Simulation summary

When one impact of a neutral 50 eV Ar atom on hydroxylated monoclinic HfO2(-111) with 2.3 terminal OH and 2.3 bridging OH per nm², after 3.1 exchanges per nm² of OH for Cl (incident along the normal, aimed at a point 0.1 Å from the highest Hf atom, on a line that passes 1.87 Å from O at the top and 0.10 Å from Hf 1.0 Å below the top, slab at 0 K) is calculated with r²SCAN molecular dynamics (remark: the pseudopotentials make the closest collision's repulsion too high; the total energy wasn't well conserved; one trajectory, not a mean), the maximum recoil energy E_r,max of O slab atoms is 4.03 eV, the maximum recoil energy E_r,max of Hf slab atoms is 24.33 eV, the maximum recoil energy E_r,max of H slab atoms is 0.38 eV and the maximum recoil energy E_r,max of Cl slab atoms is 0.62 eV.
When Ge on Al's site next to O on N's site in wurtzite AlN (space group P63mc) (charge +1, spin 1/2, about Cs symmetry, nucleus: Al with 1 O at 1.83 Å and 3 N at 1.86 to 1.89 Å, 3.29 Å from the atom with the most spin, mean of 2 alike) is calculated with PBEsol on HSE06 geometries (remark: this charge is never the stable one), the ²⁷Al quadrupolar coupling constant is 7.30 MHz and the spin-up minus spin-down electron count in the atom's Voronoi cell is 0.007 electrons.
When argon at an interstitial site in galena (lead(II) sulfide) (with the pure elements as reservoirs) is calculated with rev-vdW-DF2 with HSE06 band edges (remark: a lower state may be missing; not checked against measurements), the midgap formation energy is 3.31 eV and the defect charge state q (E_F at midgap) is 0.00 e.
When the etch step (*N)SiCl3 + HF(g) → *NH + SiCl3F(g) (HF breaking the last Si-N back bond; once the site has reacted with 2 HCl) on (0001) surface of β-Si3N4 terminated by Cl (6.0 nm⁻²) and NH (6.0 nm⁻²) (1.50 nm² cell) is calculated with r²SCAN+rVV10 (remark: includes the strain of a crowded layer; one edge is a state of the slab's back), the lowest unoccupied energy level of the slab relative to vacuum after the reaction step and removal of any gaseous product is -1.65 eV.
When the band of the bend of OH bonded to Si (the higher in wavenumber of 2 such; one mode per cell) at the reacting site after the step Hf-O-H* + InMe3 → Hf-O-InMe2* + CH4 (earlier: HfCl4 binds at O-H and loses Cl as HCl, then H2O replaces the grafted group's Cl with OH, releasing HCl (three times)) on α-cristobalite SiO2(101) with 4.9 single silanols per nm² (1.6 nm² cell) is calculated with DFT (PBEsol) (remark: such values missed their lab check in r2SCAN+rVV10; noisy force constants; the product may have lower forms), the harmonic wavenumber is 1072 1/cm.
When a pair made of germanium on the lanthanum site and fluorine on the oxygen site in hexagonal lanthana (in its lowest form at each charge) is calculated with hybrid DFT (HSE06) (remark: its two charges lie on unlike sites or axes; not checked against measurements), the charge-state transition level (+2/0) referenced to the VBM is 3.37 eV, the pressure derivative of the (+2/0) level position above the valence-band maximum is 10 meV/GPa and the pressure derivative of the (+2/0) level depth below the conduction-band minimum is -4 meV/GPa.
When Ni dissolved in hexagonal hafnium (space group P6_3/mmc, hexagonal) is calculated with optB86b-vdW on r²SCAN geometries (remark: the same calculation in r2SCAN missed its lab check on differences between solutes), the Q_vac (equilibrium, from the most stable site) is 2.90 eV.
When an O atom (bonded to 1 In, 1 Ga and 1 Zn at 1.81 to 2.09 Å) in In-Ga-Zn oxide (amorphous, 2:1:3 metal atomic ratio) (defect-free, quenched sample 6) is calculated with LAK on r²SCAN geometries (remark: such values missed their lab check; a learned potential made the glass), the ¹⁷O quadrupole coupling C_Q (eQV_zz/h) is 3.82 MHz.
When cleavage of the Si–O bond of Si(CH3)2(OH)–OSiH3, a molecular model of a low-κ organosilicate dielectric, by a pair of HF molecules in water (3 further explicit waters, etchant at 1 mol/L, its parts already together, associative path) is calculated with LC-ωPBE-D3(BJ)/SMD//B3LYP-D4 (remark: this method missed its lab check; the change with temperature is unreliable), the lg(k/s⁻¹) per bond from Eyring theory at 80 °C and c(preassociated etchant) = 1 mol/L is -0.4.
When a supported 5-atom Al cluster on adsorbate-free C54-TiSi2(001) (unreacted with the surface) is calculated with DFT (PBEsol) (remark: the same calculation in r2SCAN+rVV10 missed its lab check; the thin slab distorts; the surface is metastable, as it has a lower form), the heaped or upright minus flat-lying energy difference is 1.33 eV.
When the reaction Hf(NH3)Cp2Cl* → Hf(NH2)Cp2Cl* + H* on Hf/N-terminated HfN(100) is calculated with rev-vdW-DF2 (remark: this method missed its lab check), the activation barrier relative to the adsorbed reactant is 0.80 eV.
We ran r²SCAN ΔSCF on the metal atom (of those within 4 Å) whose 1s level changes most at interstitial H (charge +1) in In-Ga-Zn oxide (amorphous, 3:1:1 metal atomic ratio) (remark: not checked against measurements; a learned potential made the glass; some sites aren't minima in HSE06; some sites include a lasting rearrangement of the glass) and found that its 1σ of the In 3d CLS (N = 22 sites with In as that atom) is 0.25 eV.
When Si2H6 on the Si-terminated CoSi2(111) surface bearing 1.3 N,N′-diisopropylacetamidinate ligands per nm² (1.49 nm² cell, iPr-amd: N,N'-diisopropylacetamidinate) is calculated with rev-vdW-DF2, the net atoms-in-molecules (AIM) charge of the adsorbate is 0.00 e, the adsorbate-induced work function change is 0.09 eV and the harmonic ν_max of the adsorbate is 2162 1/cm.
When a pair made of a missing germanium atom and carbon on the silicon site in zinc-blende Si0.5Ge0.5 (an ordered alloy, net spin 1 μB at charge -1 and 0 μB at charge -2) is calculated with hybrid DFT (HSE06) (remark: the same atoms are lower as another defect), the charge-state transition level (-1/-2) referenced to the VBM is 0.85 eV and the charge-state transition level (-1/-2) under the CBM is 0.24 eV.
We ran DFT (r2SCAN) on cubic indium(III) arsenide (space group F-43m, cubic) (under a constant hydrostatic pressure of 8 GPa) and found that its unit-cell edge length a is 5.893 Å. In the lab, InAs (cubic, F-43m) at ambient pressure shows a = 6.04 Å.
We ran r²SCAN+rVV10 on the reaction Si-O + CH3OH → Si-OCH3 + H-O of one molecule with one Si-O bond in a-SiOC (9 at.% C, H-free, Si42C10O64 supercell) (at one 1.67 Å bond picked as typical, with the attacked Si bonded to 3 O and 1 C, and the leaving O to 2 Si at an angle of 131° to the bond, at the transition state) (remark: the glass is a bond-switching model) and found that its q_Bader(attacked Si) is 3.11 e, its Bader charge on the leaving O atom is -1.53 e, its Bader charge on the O atom of the molecule is -1.34 e and its net Bader charge on the transferring H is 0.65 e.
When a freestanding 1.32-nm-thick (0001)-oriented thin film of hexagonal niobium disilicide (space group P6_222, hexagonal) (6 atomic layers, 300 K, current along [11-20]) is calculated with PBEsol + non-self-consistent spin-orbit coupling on rescaled r²SCAN geometries (remark: not checked against measurements), the conductance per unit width in the ballistic limit (Fermi energy shifted by -0.2 eV) is 7.94 G₀/nm, the conductance per unit width in the ballistic limit (Fermi energy shifted by -0.1 eV) is 8.30 G₀/nm, the conductance per unit width in the ballistic limit (Fermi energy shifted by +0.1 eV) is 7.67 G₀/nm and the conductance per unit width in the ballistic limit (Fermi energy shifted by +0.2 eV) is 7.99 G₀/nm.
We ran rev-vdW-DF2 on an ordered monolayer of the amine C6H7N (R-NH2 → RNH2*, R = phenyl) on bare rutile TiO2(110) (remark: this kind of calculation missed its lab check; sensitive to the slab's thickness; at one density or more, not every molecule is bonded to the surface) and found that its packing density with the lowest energy per molecule among 2.61, 3.49 and 5.23 is 2.61 molecules/nm².
When tantalum at an interstitial site in sapphire (aluminum oxide) (net spin 0 μB at charge +3 and 1 μB at charge +2, in a metastable form at charge +2) is calculated with DD-r²SCAN (remark: one charge is never the lowest (negative U); it has rearranged away from the named sites; such values missed their lab check), the Franck–Condon relaxation energy in charge state +3 after a vertical transition from charge state +2 is 1.21 eV, the Huang–Rhys factor for lattice relaxation after the charge-state change +2 → +3, evaluated in charge state +3 is 17, the ħω_eff, charge state q = +3, along the +3/+2 configuration coordinate is 60 meV, the Franck–Condon relaxation energy in charge state +2 after a vertical transition from charge state +3 is 1.19 eV, the Huang–Rhys factor for lattice relaxation after the charge-state change +3 → +2, evaluated in charge state +2 is 17 and the ħω_eff, charge state q = +2, along the +3/+2 configuration coordinate is 59 meV.
We ran CCSD(T)//ωB97X-D3(BJ) on bond scission in a free HfCl4(PH3) molecule to form HfCl4 and PH3 (remark: not checked against measurements) and found that its energy required to break the bond at T = 0 K is 0.40 eV.
We ran RPBE ΔSCF on r²SCAN+rVV10 geometries on a C atom (in C14H18Ru; bonded to H and 2 C, and to Ru of the surface; C-C 1.43 to 1.47 Å, C-surface Ru 2.19 Å) of reacted Ru(EtCp)2 (rearranged) on bare Ru(0001) (coverage 0.99 per nm²) (remark: its lab check passed, but had no case like this; other products may be lower) and found that its C 1s binding energy (referenced to the Fermi level, calibrated to one measured line) is 283.73 eV.
We ran optB88-vdW//rev-vdW-DF2 on SiH3CH3* → SiH2CH3* + H* on C-precovered, Si-terminated Mo3Si(110) (11.1 C/nm²) (1.35 nm² cell) (remark: the same calculation in rev-vdW-DF2 missed its lab check on clean surfaces' barriers; the surface itself rearranges; the layer rearranges into a lower form than its reference; an adsorbed state may be short-lived; it may split as it lands; the layer has a lower arrangement that the search missed; counts from the reactant's rearranged layer; may include a further rebuilding of the surface) and found that its activation barrier relative to the adsorbed reactant is 0.56 eV.
When an O atom (bonded to 2 Ga and 1 Zn at 1.87 to 1.97 Å) in In-Ga-Zn oxide (amorphous, 1:3:6 metal atomic ratio) (defect-free, quenched sample 7) is calculated with r²SCAN with semicore states (remark: such values missed their lab check; a learned potential made the glass; the sign means little, as η is near 1), the ¹⁷O quadrupole coupling C_Q (eQV_zz/h) is 3.94 MHz.
When chromium on the hafnium site in ordered Hf0.5Zr0.5O2 (space group Pc, monoclinic) (net spin 2 μB at charge 0 and 3 μB at charge -1) is calculated with r²SCAN + one-dimensional multiphonon theory with HSE06 coupling (remark: the host also self-traps holes; from an extrapolated curve; near or past the s-wave limit, so it only shows fast capture; depends on where the coupling is taken; such values missed their lab check badly, and real capture can be far faster), the direct multiphonon hole capture cross-section at room temperature, charge state -1 is 4.9e-14 cm².